Computed values

Compound  Space group  System  Functional  Remark  Result
Mg2In9Ga  P4/mmm  Cd substituting for Mg, 1 in 4  r²SCAN  -  substitution energy 0.38 eV
cubic Au4SnSr  #216  barium on the strontium site, site fraction 1/4  GGA-PBEsol  -  theoretical highest occupied to lowest unoccupied eigenvalue gap 0.000 eV
PtSe2Br2  C2/m  sheet, 1 layer  DFT-LDA  doubtful: it includes the strain energy of another functional's geometry  formation energy from the elements -0.46 eV atom⁻¹
Ni2GaP  P21/c  -  GGA-PBEsol  -  V/N 12.2 Å³/atom
tetragonal CrIr6Ti  #123  neutral chromium-on-titanium antisite, 32-atom supercell  r²SCAN  -  mean outward displacement of first-shell atoms from the defect site -0.021 Å; maximum atomic displacement in the host lattice 0.024 Å
tetragonal AlHf2Pt2Sb  #122  (110) facet, 4.4 Å thin film  HISS+SOC  -  vacuum work function 4.27 eV
HfTi4Se5Te5  P3m1  neutral Se vacancy (site 1 of 5), 45-atom cell  DFT-LDA  -  electronic density of states near the Fermi level (within about 0.4 eV) 0.557 states/eV per atom
tetragonal Rh2Ta  #141  (101) facet, 7.6 Å thin film  HISS  doubtful: it includes the strain energy of another functional's geometry  surface formation energy 3.03 J m-2
tetragonal Au3Ca2Sr  #123  (110) facet, 5.1 Å thin film  r²SCAN  -  vacuum work function 2.51 eV
triclinic LaPt5Sb  #2  -  r2SCAN+rVV10  -  electronic density of states near the Fermi level (within about 0.4 eV) 0.509 states/eV per atom
SnTe5  -  (100) film, about 11 Å thick  r²SCAN  -  vacuum work function 5.29 eV
SrZn2Sn2  P21/m  (100) surface, 14.0 Å film  HSEsol  -  theoretical band-gap energy 0.00 eV